We ran PET-MAD-S 1.6 (machine-learned potential) on CaC2-type yttrium dicarbide (+3.6% [100]/[001] shear strain) and found that its energy relative to the unstrained structure is 0.632 meV/atom and its τ_shear is 0.454 GPa.
When Au3Cu2 (P-3m1) (ε_[11-20] = +1.2%, uniaxial) is calculated with MACE-MPA-0 (machine-learned potential), the energy relative to the unstrained structure is -0.277 meV/atom and the tension-positive uniaxial stress is -0.318 GPa.
We ran MEAM (force field) on Ni5Cu7 (P3m1) (under biaxial strain of +2.4% in the (0001) plane) and found that its energy relative to the unstrained structure is 12.32 meV/atom and its average in-plane stress (tensile positive) is 6.702 GPa.
When Ta4Pt5Pd (P4/mmm) (+4.5% uniaxial strain along [100]) is calculated with r²SCAN (remark: doubtful), the energy relative to the unstrained structure is 24.31 meV/atom.
We ran PET-OMAD-S (machine-learned potential) on Mg2BeZn2Te5 (I-4m2) (ε_[110] = -0.8%, uniaxial) and found that its energy relative to the unstrained structure is 0.183 meV/atom and its tension-positive uniaxial stress is -0.260 GPa.
We ran SevenNet-l3i5 (machine-learned potential) on RhNi2Cu2Al5 (P4mm) (under biaxial strain of -1% in the (001) plane) and found that its energy relative to the unstrained structure is 0.480 meV/atom and its average in-plane stress (tensile positive) is -0.612 GPa.
When KAgHgS2 (C2/m) (under biaxial strain of -1.5% in the (010) plane) is calculated with r²SCAN, the energy relative to the unstrained structure is 1.509 meV/atom and the average in-plane stress (tensile positive) is -0.570 GPa.
We ran PET-OMat-S (machine-learned potential) on Fe5Co2Ni (Cmm2) (+2% uniaxial strain along [100]) and found that its energy relative to the unstrained structure is 0.880 meV/atom and its tension-positive uniaxial stress is 1.190 GPa.